DFT results

* free pair of neutral bromine and krypton atoms, lowest electronic state found, head-on collision, vs. center-of-mass energy: scalar-relativistic ωB97M-V (remark: not checked against measurements) distance of closest approach (at 1 eV) 2.409 Å, distance of closest approach (at 3 eV) 2.128 Å, distance of closest approach (at 10 eV) 1.792 Å, distance of closest approach (at 30 eV) 1.464 Å, distance of closest approach (at 100 eV) 1.139 Å, distance of closest approach (at 300 eV) 0.860 Å
* reaction Al(N(CH3)2)I* → AlI* + N(CH3)2* on Al-terminated θ-CuAl2(001): rev-vdW-DF2 (remark: this method missed its lab check) activation barrier from the adsorbed reactant 0.97 eV
* H-passivated Si(111) slab, one H per top Si atom, with 0.9 HCl per square nanometre adsorbed on it, simulation cell with a 1.15 nm² cross-section parallel to the surface: r²SCAN+rVV10 (remark: a rebuilt layer, which a real surface needn't reach; from a provisional projection) mean H-Si ICOHP (added H bonded to 1 Si) -6.03 eV, mean H-Si bond order ICOBI (added H bonded to 1 Si) 0.88
* gas-phase reaction SiBr → Si + Br: ωB97M(2)//PBE0-D3(BJ) bond dissociation enthalpy at 298 K 359.2 kJ/mol
* a-InGaZnO (In:Ga:Zn = 2:3:1), Ga atom (bonded to 5 O; 3.05 Å from the defect) at interstitial H (charge +1; as a hydroxyl; nearest metals Ga at 2.4 Å, Ga at 2.7 Å, In at 2.7 Å, Zn at 2.8 Å and Ga at 2.9 Å): LAK on r²SCAN geometries (remark: such values missed their lab check; a learned potential made the glass) quadrupole coupling C_Q of ⁷¹Ga 19.3 MHz
* the aqueous equilibrium [In(NH3)2(H2O)4]³⁺ + NH3 ⇌ [In(NH3)3(H2O)3]³⁺ + H2O: ωB97M-V/SMD//B3LYP-D4 with 12 explicit outer waters (remark: this method missed its lab check; the method's mean absolute error on like measurements is 1.8 log units) log10 of the binding constant at 25 °C 4.1, standard Gibbs energy of reaction at 25 °C -23.3 kJ/mol
* carbon (C) (#227), interstitial Ti, charge state q = 0: r²SCAN + T-matrix and Boltzmann transport (remark: this method missed its lab check; rough, as it's largely extrapolated to long waves) lattice thermal conductivity at 300 K (1e21 defects/cm³) 168 W/(m K)
* atomic hydrogen on Nb(110), 1.6 H atoms per nm², energetically preferred site: RPBE on rescaled rev-vdW-DF2 geometries (remark: the same calculation in rev-vdW-DF2 missed its lab check on pure metals) adsorption energy (H taken from gaseous ½ H2, negative if exothermic) -0.80 eV
* hydrogenated amorphous silicon carbide (SiC:H) with 42% H (modelled as Si40C44H60), reaction Si-CH3 + HF → Si-F + CH4 of one molecule with one Si-CH3 bond, at one 1.86 Å bond picked as typical, with the attacked Si bonded to 4 C, and the leaving C to 3 H and 1 Si at angles of 107°, 113° and 114° to the bond: r²SCAN+rVV10 (remark: barely checked against measurements; the glass is a bond-switching model; other bonds change too; probably about 0.2 eV too low, to judge by coupled cluster on molecules) transition-state energy (relative to the free gas and the empty glass) 1.61 eV, activation barrier (from the molecule's lowest state beside the bond) 1.70 eV
* pristine Ru(0001), intact adsorbed Zr(NMe2)4, adsorbed at an areal density of 0.99/nm²: r²SCAN on r²SCAN+rVV10 geometries work function with the adsorbate 3.21 eV
* CoSi2 (Fm-3m), dissolved Pt, rich limits set by the pure elements or spontaneous vacancies, ignoring other compounds: RPBE on r²SCAN geometries (remark: not checked against measurements) equilibrium activation energy of diffusion as an interstitial, from its most stable site (Co-rich) 2.74 eV, equilibrium activation energy of diffusion as an interstitial, from its most stable site (Si-rich) 3.53 eV
* amorphous Si3N4 with 4.3 NH2 and 4.3 NH per nm², HfCl4 adsorbed on a full inhibitor layer of butyltrihydroxysilane (bound by Si(nBu)(OH)3 + NH2* → SiC4H11O3* + NH3; 3.4 per nm²), less one molecule per cell,, 1.16 nm² cell, gas at 10 Pa: transition-state theory on optB88-vdW//r²SCAN+rVV10 (remark: not checked against measurements; one patch of a glass that a learned potential made; the reference layer relaxed to a lower form; the slab has a lower form; with estimated vibrations) log10 of the equilibrium fractional coverage by the intact molecule, ignoring reactions (250 °C) 0.0